DFT results

DFT-r2SCAN run on tetragonal La2Ir4AuSb3 (P-4m2) finished: La 5d projected DOS at the Fermi level (states/eV per La atom) = 0.32, La 4f projected DOS at the Fermi level (states/eV per La atom) = 0.063, Ir 5d projected DOS at the Fermi level (states/eV per Ir atom) = 0.35, Au 5d projected DOS at the Fermi level (states/eV per Au atom) = 0.096, Sb 5s projected DOS at the Fermi level (states/eV per Sb atom) = 0.013, Sb 5p projected DOS at the Fermi level (states/eV per Sb atom) = 0.17
DFT-r2SCAN run on tetragonal TiAuGa2 (P4/mmm) finished: ε2^inter(0.5 eV) = 30, ε2^inter(0.75 eV) = 27, ε2^inter(1 eV) = 22, ε2^inter(1.25 eV) = 22, ε2^inter(1.5 eV) = 23, ε2^inter(2 eV) = 19
DFT-r2SCAN run on Zr3Pd4P3 (Pnma) finished: calculated band-gap energy = 0.0 eV
r2SCAN + spin-orbit coupling run on tetragonal K4TlI5 (I4/m) finished: SOC-corrected r2SCAN band gap = 3.26 eV
r2SCAN+rVV10 run on trigonal PdPt2Se6 (P-31m) (remark: metallic, and in good metals electrons carry most of the heat) finished: K/G = 1.72, longitudinal sound velocity vL = 3.40 km s⁻¹, speed of sound (transverse waves) = 1.95 km s⁻¹, mean sound speed = 2.16 km s⁻¹, Debye characteristic temperature = 235 K, minimal lattice thermal conductivity (k_min) = 0.54 W/m·K
DFT-r2SCAN run on hexagonal Zr6FeZn2 (P-62m) finished: Zr 4d projected DOS at the Fermi level (states/eV per Zr atom) = 1.15, Fe 3d projected DOS at the Fermi level (states/eV per Fe atom) = 0.81, Zn 3d projected DOS at the Fermi level (states/eV per Zn atom) = 0.027
DFT-r2SCAN run on monoclinic YbPu(PO4)2 (C2) finished: minimum phosphorus–oxygen bond distance d_min = 1.53 Å, minimum ytterbium–oxygen bond distance d_min = 2.34 Å, minimum plutonium–oxygen bond distance d_min = 2.39 Å
r2SCAN+rVV10 run on monoclinic Sr4GeTeBr2 (P2/m) finished: minimum strontium–germanium bond distance d_min = 3.01 Å, minimum strontium–tellurium bond distance d_min = 3.26 Å, minimum strontium–bromine bond distance d_min = 3.28 Å
DFT-r2SCAN run on tetragonal MgCu2Si2 (I4/mmm) finished: absolute value of the nuclear quadrupole coupling constant of copper = 1.27 MHz, highest ν_NQR(Cu) = 0.637 MHz, EFG tensor eigenvalue Vzz for Si = -1.55 ×10²¹ V/m², asymmetry parameter η of the Si EFG tensor = 0.00
r2SCAN+rVV10 shifted to the HSE06 gap run on trigonal NaLiCeBr6 (P-31c) finished: n⊥c (λ = 589 nm) = 2.11, refractive index nc at 589 nm = 2.07
DFT-r2SCAN run on LiSrAlF6 (P21/c) finished: minimum aluminum–fluorine bond distance d_min = 1.76 Å, minimum lithium–fluorine bond distance d_min = 1.85 Å, minimum strontium–fluorine bond distance d_min = 2.38 Å
r2SCAN+rVV10 run on cubic Sr4As2Se (Fd-3m) finished: band-gap shift per unit pressure = -9.5 meV/GPa, calculated slope of Eg versus the natural logarithm of volume = 0.31 eV, calculated hydrostatic deformation potential of the lowest direct gap (dE/d ln V) = 0.31 eV, bulk modulus (K) = 32.6 GPa